First-principles data

HSEsol run on Al2AsPO8 (I-4) finished: calculated E_g = 6.56 eV
r²SCAN run on cubic SrHfO3 (No. 221), on the lattice of SrTiO3 finished: bulk elastic modulus = 319 GPa